Q: What does optB88-vdW//rev-vdW-DF2 give for CH2NH adsorbed on Al-terminated Ni2Al3(10-11) (remark: the same calculation in rev-vdW-DF2 missed its lab check on binding energies)?
A: The Gibbs adsorption energy within the harmonic approximation at 200 °C and 10 Pa is -1.33 eV, the Gibbs adsorption energy within the harmonic approximation at 300 °C and 10 Pa is -1.06 eV and the Gibbs adsorption energy within the harmonic approximation at 400 °C and 10 Pa is -0.79 eV.

Task: estimate the optB88-vdW//rev-vdW-DF2 result for Al(acac)(CH3)2* on Al/Ru-terminated RuAl(110) (acac: acetylacetonate) (remark: the same calculation in rev-vdW-DF2 missed its lab check on binding energies).
Answer: Gibbs adsorption energy within the harmonic approximation at 200 °C and 10 Pa -0.69 eV, Gibbs adsorption energy within the harmonic approximation at 300 °C and 10 Pa -0.35 eV and Gibbs adsorption energy within the harmonic approximation at 400 °C and 10 Pa -0.02 eV

Task: estimate the optB88-vdW//rev-vdW-DF2 result for CH3CH2CH3 on the Al-terminated (110) surface of D0₂₃ ZrAl3 (remark: the same calculation in rev-vdW-DF2 missed its lab check on binding energies).
Answer: Gibbs adsorption energy within the harmonic approximation at 200 °C and 10 Pa 0.71 eV, Gibbs adsorption energy within the harmonic approximation at 300 °C and 10 Pa 0.92 eV and Gibbs adsorption energy within the harmonic approximation at 400 °C and 10 Pa 1.13 eV

Task: estimate the RPBE//rev-vdW-DF2 result for CH2CHCCH adsorbed on Ir(100) (remark: the same calculation in rev-vdW-DF2 missed its lab check on binding energies).
Answer: Gibbs adsorption energy within the harmonic approximation at 200 °C and 10 Pa -1.70 eV, Gibbs adsorption energy within the harmonic approximation at 300 °C and 10 Pa -1.39 eV and Gibbs adsorption energy within the harmonic approximation at 400 °C and 10 Pa -1.08 eV

Task: estimate the RPBE//rev-vdW-DF2 result for NH3 adsorbed on Al/Cu-terminated θ-CuAl2(101) (remark: the same calculation in rev-vdW-DF2 missed its lab check on binding energies).
Answer: Gibbs adsorption energy within the harmonic approximation at 200 °C and 10 Pa 0.64 eV, Gibbs adsorption energy within the harmonic approximation at 300 °C and 10 Pa 0.86 eV and Gibbs adsorption energy within the harmonic approximation at 400 °C and 10 Pa 1.08 eV

Q: What does RPBE//rev-vdW-DF2 give for Cu(P(CH3)3)(acac) adsorbed on Al/Cu-terminated η2-CuAl(001) (axes b < c < a) (acac: acetylacetonate) (remark: the same calculation in rev-vdW-DF2 missed its lab check on binding energies)?
A: The Gibbs adsorption energy within the harmonic approximation at 200 °C and 10 Pa is 0.13 eV, the Gibbs adsorption energy within the harmonic approximation at 300 °C and 10 Pa is 0.43 eV and the Gibbs adsorption energy within the harmonic approximation at 400 °C and 10 Pa is 0.72 eV.